First-principles data

β-quartz SiO2 (-1% biaxial strain parallel to (0001)) was studied in PET-OMAD-S (machine-learned potential), where its energy relative to the unstrained cell equals 1.172 meV/atom and its mean in-plane stress, positive in tension equals -1.347 GPa.

Within revPBE, GaAs (under uniaxial strain of -4.5% in the [111] direction) is found to have an energy relative to the unstrained cell of 18.12 meV/atom and a uniaxial stress, positive in tension of -5.298 GPa.

ordered Cs0.75Rb0.25Cl (#65) (+1% biaxial strain parallel to (001)) was studied in GGA-PBE, where its energy relative to the unstrained cell equals 0.619 meV/atom and its mean in-plane stress, positive in tension equals 0.364 GPa.

Ga2TeS (P-6m2) (+1.5% biaxial strain in the (0001) plane, other dimensions held) was studied in PBE+D3(BJ), where its energy relative to the unstrained cell equals 3.322 meV/atom and its mean in-plane stress, positive in tension equals 1.460 GPa.